{"formula": "HfSeTe", "sg": "P3m1", "xc": "LDA", "DOS within ~0.4 eV of EF [states/eV per atom]": 0.213}
{"formula": "HfTi3N4Cl4", "sg": "Cmm2", "case": "2D sheet, 1-layer", "xc": "PBE+D3(BJ)", "cleaving energy [J/m²]": 0.3}
{"formula": "AgPtNi2Cd3Sn3", "sg": "Pm", "xc": "r2SCAN", "DOS within ~0.4 eV of EF [states/eV per atom]": 0.291, "enthalpy of mixing ΔH_mix from the Pm end members Pt2Ni2Cd3Sn3 and Ag2Ni2Cd3Sn3 [meV/atom]": 4.626}
{"formula": "In2AlNP2", "sg": "P3m1", "case": "point defect V_Al^{0}, 24-atom supercell, elemental reference states", "xc": "PBE", "remark": "doubtful: it includes the strain energy of another functional's geometry", "formation energy [eV]": 2.2}
{"formula": "La2AlGaO6", "sg": "R-3", "xc": "PBEsol", "remark": "doubtful", "hole conductivity effective mass (directional harmonic mean) [m0]": 1.633}
{"formula": "SnSiO4", "sg": "Pnc2", "xc": "MACE-MPA-0 (machine-learned potential)", "remark": "doubtful: the cell and its end members may not have kept one structure", "enthalpy of mixing ΔH_mix from the Pbcn end members SnO2 and SiO2 [meV/atom]": 97.69}
{"formula": "B2 ruthenium aluminide(1 1 0) surface", "case": "thickness t = 8.5 Å", "xc": "PET-OMat-S (machine-learned potential)", "γ_surf [J/m²]": 2.1}
{"formula": "Ni2GeSi", "sg": "Pmn21", "xc": "PBEsol", "DOS within ~0.2 eV of EF [states/eV per atom]": 0.289}
{"formula": "tetragonal silver gallium sulfide(1 1 0) surface", "case": "thickness t = 8.2 Å", "xc": "LDA", "ionisation energy [eV]": 6.2}
{"formula": "LiSbTe2(10-10) surface", "sg": "P-3m1", "case": "thickness t = 14.8 Å", "xc": "optB88-vdW", "computed bandgap energy [eV]": 0.8}
{"formula": "Ga2AlP2As", "sg": "P3m1", "xc": "PBE", "bulk modulus K [GPa]": 73}
{"formula": "In2CS(11-20) surface", "sg": "R3m", "case": "thickness t = 5.8 Å", "xc": "PBE", "ionisation energy [eV]": 4.8}
{"formula": "tetragonal SrTiO3", "sg": "I4/mcm", "case": "neutral O vacancy (4-fold site), 40-atom cell", "xc": "PBEsol", "remark": "doubtful", "net magnetic moment of the simulation cell (spin only) [μB]": 0.399, "maximum local spin moment [μB]": 0.077}
{"formula": "delta-gallium selenide", "case": "2D sheet, 1-layer", "xc": "vdW-DF2", "remark": "doubtful: it includes the strain energy of another functional's geometry", "formation energy per atom [eV/atom]": -0.5}
{"formula": "WMoSSe3", "sg": "Pmn21", "case": "sheet, 1 layer", "xc": "LDA", "remark": "doubtful", "ionisation energy [eV]": 5.4}
{"formula": "Ti3MoCN3", "sg": "Amm2", "case": "point defect W_Mo, 1 in every 4 substituted", "xc": "PBEsol", "DOS within ~0.4 eV of EF [states/eV per atom]": 0.358}
{"formula": "SnZnSSe", "sg": "R3m", "case": "2D sheet, 1-layer", "xc": "MS2", "remark": "doubtful", "electron affinity [eV]": 3.9}
{"formula": "alpha-quartz germanium dioxide(0001) surface", "case": "thickness t = 13.4 Å", "xc": "r2SCAN", "electron affinity [eV]": 5.0}
{"formula": "ScTaGe4(1 1 0) surface", "sg": "F222", "case": "thickness t = 8.9 Å", "xc": "LDA", "work function [eV]": 4.1}
{"formula": "Fe2Ni3Al5(0 1 0) surface", "sg": "C2/m", "case": "thickness t = 7.9 Å", "xc": "PBE", "remark": "doubtful", "DOS within ~0.2 eV of EF [states/eV per atom]": 0.798}
{"formula": "alpha-CsReO4", "sg": "I41/amd", "case": "(001) surface, 11.0 Å film", "xc": "r2SCAN", "γ_surf [J/m²]": 0.1}
{"formula": "rock-salt lead selenide(0 0 1) surface", "case": "thickness t = 9.3 Å", "xc": "HSE06", "ionisation energy [eV]": 4.7}
{"formula": "WReO6", "sg": "P4/mmm", "xc": "PBEsol", "lattice parameter a [Å]": 3.787, "c [Å]": 7.577}
{"formula": "yttrium tantalate(0 1 0) surface", "sg": "P21/c", "case": "thickness t = 9.9 Å", "xc": "HSE06@PBE", "electron affinity [eV]": 3.1}